Simulation summary

At the GGA-PBEsol level, a neutral Sn vacancy in Si4Ge3Sn (Cm) (32-atom cell, from the pure elements) shows a formation energy E_f of 2.3 eV.
At the GGA-PBE level, a neutral missing Nb atom (3-fold site) in trigonal Ta₃Nb₂VN₆ (P3, #143) (36-atom cell, from the pure elements) shows a formation energy E_f of 4.5 eV.
According to rev-vdW-DF2, a neutral N interstitial defect in orthorhombic WMoCuAl₅ (Cmmm, #65) (under +1.5% of biaxial strain in the (110) plane (on the ordered crystal's own axes), 32-atom cell, from the pure elements) (remark: doubtful: it includes the strain energy of another functional's geometry) has a formation energy E_f of 0.2 eV.
At the GGA-PBEsol level, a neutral missing Ge atom (next to 3 Ge and 1 Sn) in orthorhombic SnGe₃ (Fmm2, #42) (32-atom cell, Sn-rich) (remark: doubtful: a label or description may not fit the structure that was computed) shows a formation energy E_f of 1.6 eV.
At the LDA level, a neutral missing As atom (site 2 of 4) in monoclinic Ga₅AlP₂As₄ (Pm, #6) (24-atom cell, from the pure elements) (remark: doubtful: it includes the strain energy of another functional's geometry) shows a formation energy E_f of 3.1 eV.
At the r²SCAN level, neutral Pt on the S site in trigonal PtSTe (P3m1, #156) (27-atom cell, from the pure elements) (remark: doubtful: it includes the strain energy of another functional's geometry) shows a formation energy E_f of 0.0 eV.
At the GGA-PBE level, neutral Al on the P site (site 4 of 6) in trigonal GaAlP₂ (P3m1, #156) (36-atom cell, from the pure elements) (remark: doubtful: it includes the strain energy of another functional's geometry) shows a formation energy E_f of 4.1 eV.
According to PBE+D3(BJ), a neutral Ge-on-C antisite (site 3 of 4) in GeSi4C4Sn (Cm) (30-atom cell, from the pure elements) (remark: doubtful: it includes the strain energy of another functional's geometry) has a formation energy E_f of 3.7 eV.